rev-vdW-DF2 gives a neutral Pt-on-Mg antisite in Mg3Y3PtSi2 [P-62m] (27-atom cell) an electronic density of states near the Fermi level (within about 0.4 eV) of 0.438 states/eV per atom.
AM05 gives trigonal Ta4Cr2C3 [P3m1, #156] an electronic density of states near the Fermi level (within about 0.4 eV) of 0.440 states/eV per atom.
SG4 gives orthorhombic V5Ru6Zn [Cmmm, #65] an electronic density of states near the Fermi level (within about 0.4 eV) of 1.081 states/eV per atom.
GGA-PBEsol gives a carbon substitutional on oxygen in rutile-type IrO2 (3.12% C-doped) an electronic density of states near the Fermi level (within about 0.4 eV) of 0.460 states/eV per atom.
GGA-PBEsol predicts that a tin substitutional on indium in trigonal HfPdIn [P31m, #157] (on 1 of 9 sublattice sites) has an electronic density of states near the Fermi level (within about 0.4 eV) of 0.487 states/eV per atom.
r2SCAN+SOC predicts that a tin substitutional on copper in cubic Pt7Cu [Fm-3m, #225] (on 1 of 4 sublattice sites) (remark: doubtful) has an electronic density of states near the Fermi level (within about 0.4 eV) of 1.016 states/eV per atom.
r2SCAN+SOC predicts that a neutral carbon-on-germanium antisite (site 1 of 4) in monoclinic Ge2Si3C2 [Cm, #8] (42 atoms/cell) has an electronic density of states near the Fermi level (within about 0.4 eV) of 0.111 states/eV per atom.
AM05 predicts that Heusler MnCo2Si has an electronic density of states near the Fermi level (within about 0.4 eV) of 0.411 states/eV per atom, a spin polarisation near the Fermi level of 54.53 % and a maximum local spin moment of 2.930 μB. When MnCo2Si (Fm-3m) is measured, the ordered moment is 3.6 μB (L21, for Mn).